Q: What does r²SCAN+U shifted to the HSE06 gap give for CoF$_5$Pu [C2/c, monoclinic]?
A: The refractive index n at 7° from [010] (λ = 589 nm) is 1.50, the 589 nm refractive index for polarization 7° off the c-axis is 1.51 and the RI (589 nm, ⊥ bc plane) is 1.54.

Task: estimate the r²SCAN result for Ir$_2$ScY [P4/mmm, tetragonal].
Answer: d$_{NN}$(Sc–Ir) 2.79 Å and d$_{NN}$(Y–Ir) 2.96 Å